Simulation summary

MgAlSiN3 (space group #9) by DFT (PBEsol) → maximum thickness-shear electromechanical coupling coefficient k² 11.1 %, largest transverse piezoelectric stress coefficient e31,f of a film clamped in plane 1.42 C/m², largest ratio of the squared effective piezoelectric coefficient e31,f to the absolute permittivity 19.1 GPa